{"compound": "μ-phase Ta7Ni6", "system": "(10-11) face, slab thickness = 4.2 Å", "method": "DFT-HSE06", "electronic DOS in a window of about ±0.2 eV centered on the Fermi energy [states/eV per atom]": 0.660}
{"compound": "ZnAlAsSe", "space_group": "R3m", "method": "DFT-PBEsol", "elastic stiffness coefficient c13 [GPa]": 37.81, "elastic stiffness coefficient c33 [GPa]": 129.1, "elastic stiffness coefficient c44 [GPa]": 30.13, "Voigt-Reuss-Hill Poisson ratio ν_VRH": 0.285, "longitudinal wave speed c_L in a polycrystal [km/s]": 5.016, "shear sound speed (polycrystalline) [km/s]": 2.752}
{"compound": "Ru4AuAl5", "space_group": "P4/mmm", "method": "MS-B86bl", "electronic DOS in a window of about ±0.2 eV centered on the Fermi energy [states/eV per atom]": 0.511}
{"compound": "In2Al2N3P", "space_group": "Pm", "system": "neutral N vacancy defect (Vac_N) (site 1 of 3), -2.4% biaxial strain in the (001) plane of the ordered structure, 32-atom supercell, referenced to the pure elements", "method": "DFT-PBEsol", "formation enthalpy [eV]": -1.14}
{"compound": "Ti6V6CrCu2", "space_group": "Fmmm", "method": "DFT-PBEsol", "electronic DOS in a window of about ±0.4 eV centered on the Fermi energy [states/eV per atom]": 1.311, "highest zone-center phonon frequency of the computed cell [cm⁻¹]": 270.7, "mixing enthalpy with respect to I4/mmm Ti2V2Cu and I4/mmm Ti2V2Cr [meV per atom]": -0.087}
{"compound": "Ca2AgGa6Sn", "space_group": "P-4m2", "system": "neutral Ga interstitial, 30-atom cell", "method": "DFT-HSE06", "electronic DOS in a window of about ±0.4 eV centered on the Fermi energy [states/eV per atom]": 0.275}
{"compound": "IrCo3Si2", "space_group": "Pmc21", "system": "neutral Si on the Co site (Si_Co) (next to 4 Co, 4 Ir and 5 Si), 24-atom supercell, referenced to the pure elements", "method": "r²SCAN+rVV10", "remark": "doubtful: it includes the strain energy of another functional's geometry", "formation enthalpy [eV]": 0.38}
{"compound": "SrMgSe2", "space_group": "R-3m", "method": "PBEsol+D3", "computed VBM–CBM gap [eV]": 2.44}
{"compound": "ScBiSb2Se6", "space_group": "Cm", "method": "HISS", "computed min. direct gap [eV]": 1.489, "reciprocal of the direction-averaged inverse hole effective mass [m_0]": 0.493}
{"compound": "A15 V3Ge", "method": "vdW-DF-cx", "electronic DOS in a window of about ±0.4 eV centered on the Fermi energy [states/eV per atom]": 1.297}
{"compound": "beta-MoB2", "space_group": "R-3m", "system": "In substituting for Mo, 25% In", "method": "DFT (LDA)", "electronic DOS in a window of about ±0.4 eV centered on the Fermi energy [states/eV per atom]": 0.282}
{"compound": "HgPo", "space_group": "P3121", "system": "(10-10) surface, 5.3 Å film", "method": "DFT-r2SCAN", "VBM depth below vacuum [eV]": 4.59}